Relaxed structures from a DFT study of Mn on Ge's site at the 30° Shockley partial in Ge (Fd-3m)

They can include metastable forms and reference structures, such as a clean host or a free molecule. Learned potentials proposed many of the starting structures, and made any amorphous part.

The defect in the dipole's cell (Ge575Mn, net moment 3 μB), relaxed in r2SCAN:
576
Lattice="21.4749 -19.7064 0.976 20.3655 19.7064 -0.8394 0 0 16.0607" pbc="T T T"
Ge 12.512 9.422 -0.336
Ge 28.773 10.248 -0.277
Ge 17.225 6.145 -0.16
Ge 26.5 6.957 -0.177
Ge 19.524 9.418 -0.151
Ge 26.473 9.408 -0.195
Ge 14.851 10.236 -0.22
Ge 14.874 12.708 -0.202
Ge 17.281 3.686 -0.087
Ge 24.256 3.683 -0.062
Ge 24.193 6.137 -0.127
Ge 19.547 6.958 -0.13
Ge 21.845 10.234 -0.146
Ge 21.849 12.693 -0.121
Ge 17.213 13.52 -0.133
Ge 24.165 13.512 -0.147
Ge 17.269 15.984 -0.059
Ge 24.2 15.97 -0.083
Ge 21.951 2.861 -0.04
Ge 19.611 16.808 -0.034
Ge 19.752 -0.414 0.096
Ge 15.199 0.405 0.079
Ge 22.053 0.405 0.081
Ge 19.893 -2.869 0.199
Ge 12.934 -0.429 0.156
Ge 12.969 -2.901 0.288
Ge 26.914 -2.852 0.287
Ge 29.329 -6.949 0.431
Ge 10.746 -6.302 0.459
Ge 31.66 -6.093 0.533
Ge 10.739 -3.894 0.457
Ge 31.68 -3.596 0.479
Ge 8.409 -7.025 0.583
Ge 6.137 -2.895 0.697
Ge 34.06 -2.843 0.8
Ge 6.198 -0.409 0.87
Ge 34.142 -0.361 1.009
Ge 3.94 0.428 0.967
Ge 41.267 -0.425 1.11
Ge 38.974 0.42 1.164
Ge 4.229 2.886 1.196
Ge 6.599 3.686 1.278
Ge 6.646 6.153 1.367
Ge 34.551 3.786 1.465
Ge 34.588 6.224 1.525
Ge 8.995 6.938 1.581
Ge 11.344 10.268 1.643
Ge 32.308 2.851 1.689
Ge 13.712 6.136 1.749
Ge 29.964 6.999 1.68
Ge 29.945 9.442 1.699
Ge 9.597 -0.653 1.792
Ge 11.434 2.81 1.754
Ge 13.755 3.669 1.835
Ge 27.673 6.143 1.817
Ge 16.04 6.959 1.83
Ge 16.027 9.424 1.803
Ge 25.314 10.225 1.821
Ge 25.311 12.675 1.841
Ge 18.462 2.863 1.945
Ge 25.433 2.865 1.946
Ge 27.733 3.686 1.886
Ge 20.715 6.136 1.888
Ge 23.029 6.953 1.879
Ge 23.002 9.408 1.859
Ge 18.356 10.238 1.852
Ge 18.37 12.701 1.877
Ge 20.697 13.518 1.895
Ge 23.069 16.805 1.948
Ge 25.567 0.408 2.045
Ge 20.776 3.679 1.953
Ge 20.746 15.978 1.966
Ge 16.289 -0.419 2.139
Ge 23.264 -0.416 2.075
Ge 11.746 0.382 2.135
Ge 18.59 0.408 2.1
Ge 18.76 -16.812 2.179
Ge 21.084 -15.985 2.161
Ge 21.138 -13.524 2.242
Ge 21.074 -3.687 2.216
Ge 16.423 -2.875 2.229
Ge 23.389 -2.871 2.225
Ge 30.334 -0.303 2.181
Ge 16.531 -12.681 2.295
Ge 23.465 -12.705 2.26
Ge 16.528 -10.231 2.328
Ge 23.485 -10.241 2.296
Ge 18.84 -9.415 2.29
Ge 25.816 -9.425 2.346
Ge 18.816 -6.96 2.28
Ge 25.811 -6.956 2.33
Ge 14.173 -6.165 2.346
Ge 21.13 -6.144 2.272
Ge 14.129 -3.71 2.293
Ge 28.118 -3.652 2.333
Ge 28.144 -6.129 2.413
Ge 9.579 -3.01 2.431
Ge 30.453 -2.784 2.429
Ge 30.491 -10.281 2.513
Ge 11.896 -9.462 2.454
Ge 11.881 -7.022 2.478
Ge 32.833 -6.951 2.576
Ge 7.253 -6.219 2.608
Ge 7.274 -3.779 2.649
Mn 32.603 0.561 2.653
Ge 35.176 -6.152 2.763
Ge 35.212 -3.677 2.833
Ge 7.572 0.374 2.795
Ge 37.573 -2.887 2.924
Ge 2.823 -0.428 2.967
Ge 0.538 0.418 3.023
Ge 37.738 -0.415 3.12
Ge 35.43 0.446 3.159
Ge 7.799 2.822 3.268
Ge 35.677 2.913 3.427
Ge 10.175 6.079 3.625
Ge 33.425 7.003 3.558
Ge 10.171 3.582 3.686
Ge 31.139 3.812 3.667
Ge 31.102 6.239 3.681
Ge 12.51 6.937 3.728
Ge 12.513 9.423 3.68
Ge 28.789 10.234 3.733
Ge 26.51 6.962 3.83
Ge 26.479 9.414 3.817
Ge 14.848 10.247 3.794
Ge 14.863 12.723 3.812
Ge 14.951 2.854 3.888
Ge 28.889 2.873 3.899
Ge 17.274 3.678 3.929
Ge 24.261 3.68 3.947
Ge 17.219 6.139 3.855
Ge 24.203 6.136 3.885
Ge 19.542 6.955 3.885
Ge 19.524 9.415 3.862
Ge 21.845 10.233 3.868
Ge 21.856 12.693 3.89
Ge 17.204 13.527 3.881
Ge 24.176 13.513 3.864
Ge 24.221 15.972 3.925
Ge 21.957 2.861 3.971
Ge 17.252 15.992 3.956
Ge 19.591 16.813 3.982
Ge 19.799 -0.413 4.098
Ge 26.647 -0.415 4.105
Ge 15.076 0.401 4.126
Ge 22.1 0.406 4.08
Ge 28.921 0.398 4.058
Ge 22.215 -16.816 4.161
Ge 17.625 -15.977 4.211
Ge 24.555 -15.987 4.188
Ge 17.596 -3.694 4.237
Ge 19.9 -2.87 4.212
Ge 12.767 -0.455 4.233
Ge 17.667 -13.519 4.286
Ge 24.617 -13.526 4.271
Ge 19.983 -12.7 4.259
Ge 26.957 -12.716 4.34
Ge 19.993 -10.242 4.295
Ge 15.366 -9.425 4.347
Ge 22.313 -9.426 4.3
Ge 15.345 -6.973 4.341
Ge 22.294 -6.968 4.289
Ge 24.616 -6.155 4.321
Ge 17.651 -6.149 4.29
Ge 24.566 -3.697 4.256
Ge 12.971 -2.903 4.309
Ge 26.881 -2.864 4.298
Ge 13.065 -10.269 4.429
Ge 26.984 -10.246 4.368
Ge 29.332 -6.95 4.448
Ge 29.323 -9.434 4.491
Ge 10.699 -6.174 4.482
Ge 10.682 -3.711 4.488
Ge 31.675 -3.606 4.493
Ge 8.406 -7.024 4.598
Ge 31.669 -6.098 4.551
Ge 6.181 -2.927 4.701
Ge 34.052 -2.84 4.847
Ge 6.395 -0.46 4.816
Ge 4.093 0.407 4.928
Ge 41.174 -0.417 5.129
Ge 32.146 0.622 5.127
Ge 34.341 -0.391 5.234
Ge 38.868 0.423 5.186
Ge 4.251 2.876 5.198
Ge 6.613 3.678 5.272
Ge 6.655 6.149 5.371
Ge 34.566 3.77 5.475
Ge 34.582 6.208 5.545
Ge 9 6.937 5.59
Ge 32.268 2.989 5.656
Ge 29.962 6.997 5.728
Ge 29.946 9.44 5.73
Ge 11.345 10.268 5.659
Ge 11.405 2.792 5.784
Ge 13.701 6.123 5.768
Ge 27.665 6.154 5.839
Ge 16.033 6.951 5.843
Ge 16.025 9.419 5.812
Ge 25.313 10.221 5.835
Ge 13.739 3.651 5.855
Ge 27.712 3.7 5.89
Ge 20.718 6.136 5.899
Ge 23.031 6.952 5.889
Ge 23.002 9.406 5.871
Ge 18.356 10.234 5.863
Ge 18.373 12.697 5.882
Ge 25.306 12.671 5.86
Ge 20.701 13.518 5.902
Ge 23.079 16.808 5.95
Ge 18.467 2.862 5.957
Ge 25.419 2.865 5.968
Ge 20.779 3.679 5.965
Ge 20.753 15.978 5.966
Ge 16.327 -0.421 6.105
Ge 23.227 -0.419 6.127
Ge 30.163 -0.399 6.066
Ge 18.618 0.408 6.083
Ge 25.516 0.409 6.108
Ge 18.738 -16.815 6.202
Ge 21.068 -15.988 6.183
Ge 21.068 -3.691 6.234
Ge 16.427 -2.877 6.236
Ge 23.38 -2.874 6.243
Ge 21.127 -13.527 6.26
Ge 16.523 -12.686 6.31
Ge 23.454 -12.706 6.278
Ge 16.524 -10.236 6.345
Ge 23.477 -10.245 6.312
Ge 18.835 -9.418 6.308
Ge 18.811 -6.964 6.301
Ge 25.799 -6.968 6.345
Ge 21.124 -6.147 6.291
Ge 14.135 -3.713 6.313
Ge 28.09 -3.678 6.347
Ge 11.577 0.356 6.258
Ge 11.896 -9.466 6.441
Ge 25.807 -9.432 6.364
Ge 11.885 -7.028 6.441
Ge 14.178 -6.168 6.354
Ge 28.129 -6.146 6.425
Ge 30.419 -2.829 6.431
Ge 30.492 -10.282 6.527
Ge 32.835 -6.952 6.597
Ge 7.246 -6.226 6.629
Ge 9.547 -3 6.579
Ge 7.252 -3.788 6.697
Ge 35.176 -6.149 6.792
Ge 35.214 -3.674 6.873
Ge 2.876 -0.422 6.911
Ge 7.392 0.412 6.915
Ge 37.577 -2.881 6.954
Ge 0.583 0.418 6.972
Ge 37.73 -0.412 7.211
Ge 9.529 -0.648 7.252
Ge 35.432 0.459 7.317
Ge 7.763 2.845 7.299
Ge 35.653 2.922 7.465
Ge 10.166 6.084 7.644
Ge 33.426 7.015 7.578
Ge 10.153 3.589 7.707
Ge 31.143 3.73 7.724
Ge 31.128 6.182 7.715
Ge 12.505 6.936 7.744
Ge 12.514 9.42 7.694
Ge 28.774 10.245 7.745
Ge 26.473 9.41 7.834
Ge 14.852 10.236 7.806
Ge 14.878 12.708 7.822
Ge 14.967 2.853 7.9
Ge 28.863 2.896 7.905
Ge 17.283 3.685 7.942
Ge 17.226 6.144 7.867
Ge 24.192 6.137 7.902
Ge 19.548 6.957 7.899
Ge 26.497 6.96 7.85
Ge 19.526 9.417 7.876
Ge 21.846 10.233 7.882
Ge 21.85 12.692 7.904
Ge 17.218 13.517 7.892
Ge 24.166 13.512 7.88
Ge 24.201 15.97 7.942
Ge 21.947 2.859 7.99
Ge 24.25 3.683 7.967
Ge 17.278 15.979 7.963
Ge 19.618 16.808 7.992
Ge 19.75 -0.416 8.129
Ge 26.726 -0.414 8.111
Ge 15.202 0.404 8.11
Ge 22.049 0.404 8.113
Ge 29.013 0.444 8.053
Ge 22.227 -16.818 8.165
Ge 17.61 -15.979 8.236
Ge 24.567 -15.992 8.189
Ge 19.892 -2.871 8.23
Ge 12.936 -0.429 8.187
Ge 17.658 -13.521 8.304
Ge 24.622 -13.53 8.278
Ge 19.977 -12.702 8.277
Ge 26.963 -12.726 8.349
Ge 19.992 -10.243 8.311
Ge 22.312 -9.426 8.317
Ge 22.296 -6.967 8.305
Ge 24.618 -6.152 8.336
Ge 17.64 -6.147 8.307
Ge 17.588 -3.691 8.254
Ge 24.565 -3.692 8.272
Ge 12.97 -2.901 8.318
Ge 26.884 -2.868 8.317
Ge 26.985 -10.254 8.381
Ge 13.049 -10.245 8.447
Ge 15.36 -9.426 8.364
Ge 15.334 -6.975 8.36
Ge 29.322 -9.437 8.506
Ge 29.325 -6.953 8.463
Ge 10.746 -6.302 8.488
Ge 10.739 -3.895 8.487
Ge 31.662 -3.603 8.513
Ge 8.41 -7.027 8.608
Ge 31.661 -6.098 8.566
Ge 6.138 -2.897 8.723
Ge 34.035 -2.829 8.885
Ge 6.197 -0.41 8.89
Ge 3.939 0.428 8.983
Ge 41.294 -0.426 9.119
Ge 39.013 0.418 9.169
Ge 4.23 2.885 9.222
Ge 34.245 -0.375 9.334
Ge 6.599 3.685 9.306
Ge 6.646 6.153 9.396
Ge 34.561 3.773 9.519
Ge 34.582 6.212 9.564
Ge 8.995 6.937 9.61
Ge 29.952 7.024 9.718
Ge 29.94 9.459 9.733
Ge 11.346 10.265 9.673
Ge 9.594 -0.653 9.819
Ge 11.434 2.81 9.783
Ge 32.256 3.006 9.762
Ge 13.712 6.135 9.778
Ge 16.03 9.42 9.828
Ge 13.755 3.669 9.866
Ge 27.711 3.703 9.919
Ge 20.716 6.137 9.919
Ge 27.665 6.157 9.852
Ge 16.041 6.956 9.857
Ge 23.03 6.953 9.91
Ge 23.003 9.409 9.889
Ge 18.359 10.234 9.879
Ge 25.314 10.226 9.851
Ge 18.375 12.696 9.902
Ge 25.311 12.677 9.87
Ge 20.701 13.515 9.922
Ge 18.463 2.863 9.977
Ge 25.419 2.867 9.98
Ge 20.777 3.68 9.986
Ge 20.754 15.974 9.991
Ge 23.076 16.805 9.975
Ge 23.245 -0.417 10.121
Ge 30.085 -0.393 10.112
Ge 18.594 0.409 10.136
Ge 25.538 0.41 10.097
Ge 18.765 -16.816 10.208
Ge 21.086 -15.984 10.19
Ge 21.07 -3.689 10.249
Ge 16.293 -0.418 10.172
Ge 11.744 0.382 10.165
Ge 21.137 -13.525 10.271
Ge 16.524 -12.684 10.33
Ge 23.463 -12.708 10.29
Ge 23.48 -10.246 10.326
Ge 18.836 -9.417 10.322
Ge 18.813 -6.963 10.312
Ge 21.126 -6.146 10.304
Ge 14.13 -3.708 10.323
Ge 16.424 -2.874 10.26
Ge 23.382 -2.872 10.259
Ge 16.525 -10.234 10.36
Ge 25.809 -9.433 10.377
Ge 25.798 -6.969 10.36
Ge 14.173 -6.163 10.377
Ge 28.127 -6.148 10.443
Ge 28.085 -3.682 10.366
Ge 30.405 -2.824 10.449
Ge 32.241 0.647 10.394
Ge 30.492 -10.282 10.543
Ge 11.895 -9.457 10.486
Ge 11.882 -7.019 10.509
Ge 9.578 -3.009 10.46
Ge 32.842 -6.955 10.605
Ge 7.253 -6.221 10.636
Ge 7.273 -3.78 10.678
Ge 35.191 -6.167 10.795
Ge 7.566 0.374 10.822
Ge 35.24 -3.699 10.867
Ge 37.609 -2.896 10.954
Ge 2.841 -0.429 10.989
Ge 0.563 0.418 11.039
Ge 37.899 -0.436 11.165
Ge 35.643 0.405 11.238
Ge 7.797 2.821 11.297
Ge 35.703 2.888 11.463
Ge 33.431 7.014 11.595
Ge 10.17 3.58 11.716
Ge 31.108 3.886 11.741
Ge 10.174 6.078 11.655
Ge 31.094 6.294 11.729
Ge 12.514 9.42 11.71
Ge 12.51 6.935 11.758
Ge 14.853 10.232 11.823
Ge 28.786 10.242 11.77
Ge 14.876 12.702 11.838
Ge 14.951 2.854 11.919
Ge 28.878 2.893 11.922
Ge 17.219 6.14 11.886
Ge 24.202 6.139 11.919
Ge 19.542 6.956 11.916
Ge 26.507 6.967 11.868
Ge 19.524 9.416 11.893
Ge 26.478 9.419 11.851
Ge 21.845 10.234 11.899
Ge 21.857 12.693 11.921
Ge 17.215 13.513 11.912
Ge 24.176 13.513 11.896
Ge 21.958 2.863 12.007
Ge 17.274 3.679 11.96
Ge 24.261 3.683 11.987
Ge 17.274 15.974 11.984
Ge 24.222 15.972 11.957
Ge 19.61 16.806 12.011
Ge 19.803 -0.411 12.138
Ge 26.657 -0.411 12.148
Ge 22.104 0.409 12.129
Ge 28.924 0.423 12.1
Ge 22.224 -16.817 12.187
Ge 17.638 -15.976 12.24
Ge 24.561 -15.987 12.216
Ge 19.901 -2.867 12.246
Ge 15.075 0.402 12.157
Ge 17.673 -13.519 12.315
Ge 24.62 -13.525 12.3
Ge 19.988 -12.699 12.289
Ge 19.995 -10.24 12.325
Ge 22.315 -9.424 12.331
Ge 22.295 -6.965 12.32
Ge 17.653 -6.146 12.321
Ge 17.598 -3.692 12.268
Ge 24.567 -3.693 12.289
Ge 12.97 -2.902 12.339
Ge 26.883 -2.862 12.336
Ge 12.766 -0.454 12.263
Ge 26.959 -12.715 12.37
Ge 26.986 -10.245 12.398
Ge 15.368 -9.418 12.378
Ge 15.347 -6.968 12.372
Ge 24.617 -6.152 12.352
Ge 13.069 -10.261 12.461
Ge 29.326 -9.432 12.521
Ge 29.336 -6.948 12.476
Ge 10.697 -6.17 12.512
Ge 10.681 -3.707 12.519
Ge 31.69 -3.6 12.515
Ge 8.404 -7.018 12.631
Ge 31.675 -6.094 12.572
Ge 6.182 -2.928 12.732
Ge 6.394 -0.46 12.849
Ge 34.086 -2.857 12.872
Ge 4.09 0.406 12.964
Ge 32.335 0.637 12.968
Ge 34.485 -0.421 13.222
Ge 41.252 -0.428 13.166
Ge 38.979 0.419 13.22
Ge 4.253 2.876 13.229
Ge 6.614 3.677 13.303
Ge 6.656 6.149 13.402
Ge 34.597 3.774 13.499
Ge 32.302 2.992 13.646
Ge 34.598 6.213 13.573
Ge 9.001 6.937 13.621
Ge 11.345 10.269 13.688
Ge 11.403 2.792 13.814
Ge 13.701 6.123 13.799
Ge 29.96 7.013 13.779
Ge 16.026 9.417 13.846
Ge 29.945 9.453 13.771
Ge 13.737 3.651 13.886
Ge 27.724 3.7 13.932
Ge 20.717 6.138 13.932
Ge 27.668 6.155 13.872
Ge 16.033 6.95 13.876
Ge 23.03 6.954 13.923
Ge 23.001 9.408 13.904
Ge 18.357 10.232 13.897
Ge 25.312 10.222 13.869
Ge 18.375 12.695 13.92
Ge 25.305 12.672 13.894
Ge 20.702 13.516 13.937
Ge 30.304 -0.352 14.026
Ge 18.466 2.865 13.989
Ge 25.431 2.866 14.004
Ge 20.778 3.682 13.999
Ge 20.755 15.976 14.004
Ge 23.081 16.808 13.985
Ge 16.325 -0.419 14.136
Ge 18.615 0.41 14.116
Ge 18.764 -16.814 14.227
Ge 21.085 -15.982 14.211
Ge 23.258 -0.413 14.171
Ge 25.562 0.413 14.166
Ge 21.137 -13.522 14.289
Ge 16.535 -12.678 14.338
Ge 23.462 -12.7 14.308
Ge 23.484 -10.238 14.342
Ge 18.841 -9.413 14.338
Ge 18.816 -6.959 14.332
Ge 21.13 -6.142 14.322
Ge 14.135 -3.711 14.344
Ge 21.075 -3.685 14.267
Ge 16.427 -2.875 14.266
Ge 23.388 -2.868 14.278
Ge 11.574 0.356 14.289
Ge 16.53 -10.229 14.374
Ge 25.815 -9.423 14.394
Ge 25.811 -6.956 14.374
Ge 14.178 -6.165 14.384
Ge 28.118 -3.657 14.376
Ge 11.896 -9.459 14.471
Ge 11.885 -7.022 14.471
Ge 28.143 -6.131 14.453
Ge 30.453 -2.799 14.45
Ge 30.493 -10.282 14.558
Ge 32.836 -6.95 14.624
Ge 9.546 -2.999 14.61
Ge 7.245 -6.223 14.663
Ge 7.251 -3.786 14.731
Ge 35.187 -6.178 14.813
Ge 35.238 -3.715 14.883
Ge 7.389 0.412 14.95
Ge 37.594 -2.896 14.973
Ge 2.885 -0.423 14.959
Ge 0.594 0.416 15.03
Ge 37.819 -0.43 15.205
Ge 9.527 -0.647 15.285
Ge 35.549 0.444 15.276
Ge 7.763 2.845 15.332
Ge 35.678 2.916 15.49
Ge 33.435 7.02 15.601
Ge 10.152 3.589 15.738
Ge 10.166 6.084 15.675
Ge 31.149 6.16 15.737
Ge 31.196 3.691 15.756
Ge 12.505 6.937 15.774
Ge 14.966 2.854 15.93
Ge 28.903 2.885 15.931
Ge 29.195 0.447 16.115
Ge 22.232 -16.817 16.2
Ge 24.57 -15.991 16.222
Ge 26.846 -0.394 16.152
Ge 17.626 -15.975 16.256
Ge 17.669 -13.516 16.331
Ge 24.625 -13.528 16.309
Ge 19.986 -12.697 16.306
Ge 19.999 -10.237 16.34
Ge 22.32 -9.418 16.347
Ge 22.307 -6.957 16.335
Ge 17.642 -6.146 16.337
Ge 17.589 -3.689 16.284
Ge 24.586 -3.678 16.302
Ge 26.965 -12.724 16.38
Ge 26.987 -10.25 16.412
Ge 15.363 -9.424 16.393
Ge 15.335 -6.973 16.389
Ge 24.632 -6.14 16.366
Ge 13.052 -10.238 16.472
Ge 29.324 -9.435 16.537
